DFT results

Hf interstitial in a-TaB2, initially placed in the largest voids and relaxed, averaged over sites by PBEsol on r²SCAN geometries (remark: the same calculation in r2SCAN missed its lab check; a learned potential made the glass; other atoms move most in some hops; some hops don't start from their lowest state; the glass settled further at some sites; single hops understate the barrier to diffusion) => lowest hopping barrier (single jump) 3.15 eV, E_sol(TS) of the lowest-barrier hop, ref. bulk Hf 2.49 eV
subsurface interstitial S under the Si-terminated C49-TiSi2(021) surface, axes a < c < b, 1.2 S atoms/nm², most stable site 2.37 to 4.73 Å deep by rev-vdW-DF2 (remark: the real surface would probably be partly covered by its own adatoms; metastable, as a structure with a displaced host atom lies over 1 eV lower) => frozen-host frequency of the lowest-lying of the three vibrational modes of the sulfur atom 262 cm⁻¹, S local vibrational mode (LVM) frequency, middle of three, host frozen 417 cm⁻¹, S vibrational frequency (highest of three modes, frozen lattice) 439 cm⁻¹